Simulation summary

formula, symmetry, case, method, remark, result
wurtzite ZnO, P63mc, "P on O's site, net spin 0 μB at charge +3 and 1 μB at charge +2, in a metastable form at charge +3", DFT-r2SCAN, the same atoms are lower as another defect; it has rearranged away from the named sites; one charge is never the lowest (negative U); one vibration describes it poorly; such values missed their lab check, effective harmonic phonon energy of the q = +3 potential energy curve in the +3/+2 configuration coordinate diagram 41 meV; effective harmonic phonon energy of the q = +2 potential energy curve in the +3/+2 configuration coordinate diagram 27 meV
m-ZrO₂, -, "Sr at the Zr position paired with Ge at the Zr position (SrZr–GeZr), q = -1, S = 1/2, approximately C1 symmetry", r2SCAN on HSE06 geometries, this charge is never the stable one, total spin-up minus spin-down population of the Ge atoms -0.01 electrons; total spin-up minus spin-down population of the O atoms 1.02 electrons; total spin-up minus spin-down population of the Sr atoms 0.01 electrons; total spin-up minus spin-down population of the Zr atoms -0.02 electrons
Nb adsorbed on free-standing single-layer 2H-WSe₂, -, -, r2SCAN+rVV10 + SOC, the same atoms are lower as another defect; such values missed their lab check, double donor level (+2/+1) above Ev -0.62 eV; double donor level (+2/+1) below Ec 2.04 eV; position of the +2/+1 defect transition level relative to E_vac -5.71 eV; donor level (+1/0) above Ev 0.40 eV; donor level (+1/0) below Ec 1.01 eV; position of the +1/0 defect transition level relative to E_vac -4.69 eV
SnO, P4/nmm, "litharge structure, in tension along [001], other stresses relaxed", r2SCAN+rVV10, -, transverse strain along [100] at 10% tensile strain -0.5 %; transverse strain along [100] at 10.6% tensile strain -0.6 %; transverse strain along [100] at 11.2% tensile strain -0.6 %; transverse strain along [100] at 11.9% tensile strain -0.6 %; transverse strain along [100] at 12.5% tensile strain -0.6 %; transverse strain along [100] at 13.1% tensile strain -0.7 %
N diffusion into the Ru(101̄1) surface, -, "N areal density 1.5 nm⁻², from the energetically preferred site in the top 2.15 Å to that 2.15–4.3 Å below the surface", BEEF-vdW on rescaled rev-vdW-DF2 geometries, the same calculation in rev-vdW-DF2 missed its lab check, overall energy barrier without zero-point correction 1.74 eV
rock salt GaN with Be on 16.7% of the cation sites and Ge on 16.7% of the cation sites, -, "stress-free, one quasi-random Ga32Be8Ge8N48 cell", r2SCAN+rVV10, not checked against measurements, a lattice parameter 4.190 Å
(0001)-oriented β-Si₃N₄ with 6.0 NH₂ and 6.0 NH surface species per nm², -, "band of the antisymmetric Si-N stretch of N bonded to Hf and two Si (one mode per cell) at the reacting site after the step N-H* + N-Hf(NH2)3* → (N)2Hf(NH2)2* + NH3 (earlier: HfCl4 binds at N-H and loses Cl as HCl, then NH3 replaces the grafted group's Cl with NH2, releasing HCl (three times)), 1.5 nm² per periodic cell", DFT-PBEsol, such values missed their lab check in r2SCAN+rVV10; the product may have lower forms, harmonic normal-mode frequency 1108 cm^-1
"inward N transport at the spin-polarized, ferromagnetic Ni(111) surface", -, "starting at the energetically preferred surface site and ending at the preferred site in the first 2.15 Å below the surface, 2.1 N atoms/nm²", r2SCAN+rVV10 + harmonic transition-state theory on rescaled rev-vdW-DF2 geometries and vibrations, the same calculation in rev-vdW-DF2 missed its lab check, log10 k (k in s⁻¹) at 200 °C -0.2; log10 k (k in s⁻¹) at 300 °C 2.1; log10 k (k in s⁻¹) at 400 °C 3.8